First-principles data

We ran band alignment in G0W0 (on r2SCAN's bands) on the (103) surface of Ba5Bi5O13 (C2) and found that its quasiparticle ionisation energy (IE) from G_0W_0 is 4.32 eV and its G0W0 electron affinity of the most stable surface is 3.37 eV. When Au3S2SbSe2 (C2, no. 5) is calculated with HSE06, the calculated direct gap E_g^dir is 1.34 eV and the calculated band gap including spin-orbit coupling is 1.14 eV. When Cs4K2Au (I4/mmm) is calculated with r2SCAN, the ρ is 2.04 g/cm^3, the signed distance to the hull of all other phases (positive above) is 38 meV per atom, the cohesive energy of the solid is 1.20 eV atom⁻¹ and the DOS at E_F is 0.87 per eV per atom. When a (121) slab of Ni3Sn (Pmmn, no. 59) (NSP calculation) is calculated with r2SCAN, the workfunction is 4.71 eV. We ran r2SCAN+U on B2FeO6Sn (R-3, no. 148) and found that its highest magnetic moment on any atom is 3.52 μB, its J_s is 0.00 T and its energetic preference for ferromagnetism over the lowest-lying alternative ordering is -1 meV per magnetic atom. We ran HSE06 on GeSe4Zn2 (I-4, no. 82) and found that its V/N is 24.2 Å³/atom. When MnRh36Sn23 (R3) (no spin) is calculated with r2SCAN, the ρ is 10.17 g/cm^3, the cohesive energy of the solid is 4.86 eV atom⁻¹ and the DOS at E_F is 0.638 per eV per atom. When N6Sr (Fddd, no. 70) is calculated with r2SCAN+rVV10, the V/N is 14.6 Å³/atom.